Computed values

compound  symmetry  system  functional  remark  result
tetragonal Hg4SeTe3(0 0 1) surface  #121  -  r2SCAN  on the second side of (001), C next to Hg, H to Hg and Se  dissociative adsorption barrier of gas-phase CH4 (r2SCAN) 2.53 eV; DFT-r2SCAN reaction barrier for CH4 dissociation from the adsorbed molecular precursor 2.60 eV; transition-state energy ETS for dissociative adsorption of CH4 (r²SCAN) 2.53 eV
orthorhombic Pd2Te2Y7(0 1 1) surface  #44  -  r2SCAN  on the first side of (011), C next to Y, H to Pd and Y  dissociative adsorption barrier of gas-phase CH4 (r2SCAN) 0.549 eV; EFS(CH4 dissociation, adjacent fragments, r²SCAN) -0.83 eV; transition-state energy ETS for dissociative adsorption of CH4 (r²SCAN) 0.55 eV
orthorhombic Dy2Pt3Si5(1 0 1) surface  #72  -  r2SCAN  on (101), next to Pt  dissociative adsorption barrier of gas-phase CH4 (r2SCAN) 1.203 eV; DFT-r2SCAN reaction barrier for CH4 dissociation from the adsorbed molecular precursor 1.45 eV; transition-state energy ETS for dissociative adsorption of CH4 (r²SCAN) 1.20 eV
ZrMnAl  Amm2  (100) surface  r2SCAN  on the MnAl2 side of (100), next to Mn  dissociative adsorption barrier of gas-phase CH4 (r2SCAN) 1.148 eV; transition-state energy ETS for dissociative adsorption of CH4 (r²SCAN) 1.15 eV
monoclinic NbTi5(0 0 1) surface  #8  -  r2SCAN  on the Ti side of (001), next to Ti  dissociative adsorption barrier of gas-phase CH4 (r2SCAN) 0.402 eV; EFS(CH4 dissociation, adjacent fragments, r²SCAN) -1.62 eV; transition-state energy ETS for dissociative adsorption of CH4 (r²SCAN) 0.40 eV
orthorhombic AlGeSc(1 0 0) surface  #63  -  r2SCAN  on (100), C next to Sc, H to Ge and Sc  dissociative adsorption barrier of gas-phase CH4 (r2SCAN) 1.12 eV; DFT-r2SCAN reaction barrier for CH4 dissociation from the adsorbed molecular precursor 1.34 eV; transition-state energy ETS for dissociative adsorption of CH4 (r²SCAN) 1.12 eV
tetragonal Cu8Sn(1 1 0) surface  #139  -  r2SCAN  on the Cu side of (110), next to Cu  dissociative adsorption barrier of gas-phase CH4 (r2SCAN) 1.396 eV; EFS(CH4 dissociation, adjacent fragments, r²SCAN) 0.75 eV; transition-state energy ETS for dissociative adsorption of CH4 (r²SCAN) 1.40 eV
tetragonal AcBiLi(0 0 1) surface  #129  -  r2SCAN  on (001), next to Ac  dissociative adsorption barrier of gas-phase CH4 (r2SCAN) 0.903 eV; DFT-r2SCAN reaction barrier for CH4 dissociation from the adsorbed molecular precursor 1.01 eV; transition-state energy ETS for dissociative adsorption of CH4 (r²SCAN) 0.90 eV; EFS(CH4 dissociation, adjacent fragments, r²SCAN) -0.76 eV
Hf3TiC4  R-3m  (01-18) surface  r2SCAN  on (01−18), C next to Hf, H to C and Hf  dissociative adsorption barrier of gas-phase CH4 (r2SCAN) 1.085 eV; DFT-r2SCAN reaction barrier for CH4 dissociation from the adsorbed molecular precursor 1.21 eV; transition-state energy ETS for dissociative adsorption of CH4 (r²SCAN) 1.09 eV
rhombohedral HfN5Zr4(01-12) surface  #166  -  r2SCAN  on (01−12), next to Zr  dissociative adsorption barrier of gas-phase CH4 (r2SCAN) 0.778 eV; DFT-r2SCAN reaction barrier for CH4 dissociation from the adsorbed molecular precursor 0.97 eV; transition-state energy ETS for dissociative adsorption of CH4 (r²SCAN) 0.78 eV; EFS(CH4 dissociation, adjacent fragments, r²SCAN) -1.71 eV